Computed values

Compound, Case, Theory, Remark, Result
"H-transfer step from adsorbed CH3CH2CH2 to the Ru(10-15) surface, CH3CH2CH2* → CH3CHCH2* + H*", -, RPBE//rev-vdW-DF2, -, forward activation barrier from the adsorbed reactant 0.13 eV
reaction Mo(PhEt)* → Mo* + PhEt* on Mo(110), PhEt: ethylbenzene, RPBE//rev-vdW-DF2, -, forward activation barrier from the adsorbed reactant 0.46 eV
acac ligand loss from adsorbed Rh(acac)(CO)2 to give Rh(CO)2* and acac* on Rh(111), acac: acetylacetonate, RPBE//rev-vdW-DF2, "the barrier may be too low, as DFT didn't follow the whole path; DFT didn't follow the whole path", forward activation barrier from the adsorbed reactant 0.90 eV; TS energy vs. gas-phase reactant 0.23 eV
dissociation of adsorbed cyclo[CH(O)CHCHCHCH] into cyclo[CCHCH(O)CHCH]* and H* on Ir(211), -, rev-vdW-DF2, this method missed its lab check, forward activation barrier from the adsorbed reactant 0.97 eV
"loss of one Cl atom from adsorbed SiH2Cl to the Co/Si-terminated CoSi2(110) surface, leaving SiH2* and Cl*", -, RPBE//rev-vdW-DF2, -, forward activation barrier from the adsorbed reactant 0.63 eV